| crystal | symmetry | case | theory | result |
|---|---|---|---|---|
| Ge3N4(100) slab | P-43m | - | r²SCAN | surface energy 1.5 J/m2 |
| BaLa4Si3O13 | P63 | temperature: 300 | r²SCAN | lattice thermal conductivity in its best direction at 300 K by the Boltzmann equation in r2SCAN 1.34 W/(m K); mean lattice thermal conductivity with one isotope of each element at 300 K by the Boltzmann equation in r2SCAN 1.34 W/(m K); share of the heat-carrying phonons' scattering that is by four-phonon collisions at 300 K by the Boltzmann equation in r2SCAN 23.3 %; free path beyond which half of the heat is carried at 300 K by the Boltzmann equation in r2SCAN 13.7 nm; lattice thermal conductivity along a at 300 K by the Boltzmann equation in r2SCAN 1.34 W/(m K); lattice thermal conductivity along b at 300 K by the Boltzmann equation in r2SCAN 1.34 W/(m K) |
| Be6B2S | Immm | - | r²SCAN | bulk modulus 125 GPa |
| LaPr4Ga | P-3m1 | - | PBEsol, harmonic | lowest optical phonon at Γ (negative if imaginary) by PBEsol 25 cm⁻¹; highest phonon at Γ without the LO shift by PBEsol 172 cm⁻¹; lowest phonon among the waves that double the cell (negative if imaginary) by PBEsol -54 cm⁻¹; most imaginary phonon (negative, or 0 if there is none) by PBEsol -54 cm⁻¹; top of the phonon spectrum by PBEsol 176 cm⁻¹ |
| Na3Bi4O4Cl7 | I4/mmm | wavelength: 248, thickness: 2000, diameter: 80, bias: 5, gap: HSE06, bands: semilocal | a photodiode's simulation (drift-diffusion, with HSE06's gap and AMSET on r2SCAN's bands) | photodiode bandwidth 0.99 GHz; quantum efficiency at 248 nm 100 %; bandwidth-efficiency product 0.99 GHz; saturation current density 175.1 A/cm² |
| Cd2SnGe2Te3Se2 | P3m1 | - | r2SCANh | net moment 0.0 μB/atom |
| AgZn2GaSe4 | P-42m | - | r²SCAN | volume 24 Å³/atom |
| AgGaSn2P4 | I-4 | - | HSE | theoretical least direct gap 0.85 eV; theoretical band gap with spin-orbit coupling 0.83 eV |